First-principles data

With MACE-MPA-0 (machine-learned potential), we obtain for Y$_2$PbZrO$_6$ in R32 a ΔH$_f$ of -2.89 eV atom⁻¹.

With DFT (PBEsol), we obtain for a 2D form of CdBiSe$_2$Cl a calculated energy band gap of 0.76 eV.

With r2SCAN meta-GGA, we obtain for tetragonal BaTiO3 in P4mm (+2.4% biaxial strain in the (110) plane) an elastic strain energy of 12.02 meV per atom and a direction-averaged in-plane stress σ$_{ip}$ (positive for tension) of 5.907 GPa.

Calculations on W$_4$MoN$_5$ in P$\bar{6}$m2 ((0001) biaxial strain, ε = -1%) with DFT (PBEsol) (remark: doubtful) yield an elastic strain energy of 4.342 meV per atom.

With MACE-MPA-0 (machine-learned potential), we obtain for TiMoCN in R3m a bulk elastic modulus of 253 GPa.

Calculations on a sheet of GeSnSe4 (+2.4% biaxial strain in its plane) with HSE06 hybrid DFT yield an electron affinity χ of 5.40 eV.

Calculations on a 2D form of ZrMoS$_4$ (both in-plane lattice constants changed by +3.6%) with DFT (PBEsol) (remark: doubtful: the gap is so narrow that the bands may be crossed or inverted) yield a calculated energy band gap of 0.04 eV.

Calculations on Pb2ZrTiO6 in Pmm2 (+2.25% biaxial strain in the (010) plane) with PBE0 yield a calculated minimum vertical band gap of 4.376 eV.